Simulation summary

* orthorhombic Co6Fe5Si [Immm]: HSE06 calculated band gap 0.00 eV